GGA-PBEsol gives tetragonal Cs2HfBr5I (I4mm) (under uniaxial strain of -1% in the [110] direction) (remark: without LO-TO splitting) a highest optical phonon frequency at Γ of 195 cm-1.
GGA-PBEsol predicts that tetragonal Cs2CaCdSb2 (P-4m2) has an orientationally averaged effective hole mass (harmonic average) of 0.582 m0, a GH of 10.83 GPa, a Hill Young's modulus EH of 27.40 GPa, an elastic constant C11 of 40.84 GPa and an elastic constant C12 of 9.65 GPa.
SevenNet-0 (machine-learned potential) predicts that trigonal ZrNb3C2N2 (P3m1) has a formation energy from the elements of -0.61 eV per atom.
r2SCAN meta-GGA predicts that CrIr3 (Pm-3m) (+3% uniaxial strain along [111], other dimensions held) (remark: without LO-TO splitting) has a highest optical phonon frequency at Γ of 196 cm-1.
PET-OMAD-S (machine-learned potential) predicts that BeZn5S3Te3 (P3m1) (remark: without LO-TO splitting) has a highest optical phonon frequency at Γ of 560 cm-1.
SevenNet-0 (machine-learned potential) gives rhombohedral Al4BAs4Sb (R3m) a lowest optical phonon frequency at Γ (imaginary shown as negative) of 39.31 cm-1.
PET-OMat-S (machine-learned potential) predicts that monoclinic Cu2MgSiS4 (Pc) has a K0 of 73 GPa.
bond-order (force field) gives wurtzite CdSe (under uniaxial strain of +1.5% in the [11-20] direction, other dimensions fixed) a strain energy per atom of 1.564 meV atom⁻¹ and an applied uniaxial stress (σ > 0 for tension) of 1.171 GPa.
GGA-PBEsol predicts that trigonal Sc3In2GaN6 (P3m1) (shear strain of +3.38% between the [1-100] and [0001] directions) (remark: doubtful) has a static relative permittivity of 13.3.
SevenNet-0+D3(BJ) (machine-learned potential) gives rhombohedral Rb3Al2GaBi3H3 (R3) an average volume per atom of 28.6 Å^3/atom.
GGA-PBEsol gives monoclinic Pb2ZnSe3 (Cc) an effective mass of electrons of 0.85 m0.
GGA-PBEsol gives hexagonal PtAg5 (P-62m) a K0 of 139 GPa.
PBEsol+D3(BJ) gives SrHg2In2 (I4/mmm) a density of electronic states g(E) within roughly 0.2 eV on either side of the Fermi level of 0.380 states/eV per atom.
HSE06 hybrid DFT gives triclinic In2AlGaTe4 (P1) an average volume per atom of 32.5 Å^3/atom.
r2SCAN+D3(BJ) predicts that ZrTa3Si4Te4 (I4mm) (-1.2% biaxial strain in the (001) plane) has a strain perpendicular to the (001) plane of 0.892 %.
PET-OMat-S (machine-learned potential) gives hexagonal MnAl5 (P-62m) an elastic constant C44 of 56.50 GPa, a Poisson's ratio (Hill) of 0.250, a longitudinal sound velocity vl (polycrystalline) of 7.244 km/s, an isotropic aggregate VS of 4.183 km/s and a θD^el of 567.7 K.
r2SCAN meta-GGA predicts that rhombohedral HfSeH2 (R3m) (in the HfSH2 lattice) has an average nearest-neighbor distance ⟨dNN⟩ of 2.120 Å and an average Se-site bond length (14 nearest neighbors) of 2.755 Å.
GGA-PBEsol gives Cu2CdSiSeTe3 (Cm) (-3% uniaxial strain along [100], other dimensions held) a calculated bandgap energy of 0.40 eV.
WC gives tetragonal Hf2AgIn (P4/mmm) an average volume per atom of 19.8 Å^3/atom.
GGA-PBEsol gives cubic NaLiSe (F-43m) a static relative permittivity of 8.2.
DFT-LDA gives cubic IrPt3Si8 (Pm-3m) (remark: without LO-TO splitting) a highest optical phonon frequency at Γ of 429 cm-1.
r2SCAN meta-GGA predicts that Rb2H2Se (C2/c) has a formation energy from the elements of -0.77 eV per atom.
r2SCAN+SOC gives tetragonal Li2ZnSiS4 (I-42m) an effective mass of electrons of 0.29 m0.
rSCAN gives monoclinic RbTaOI4 (C2) (remark: doubtful) an orientationally averaged effective hole mass (harmonic average) of 0.889 m0.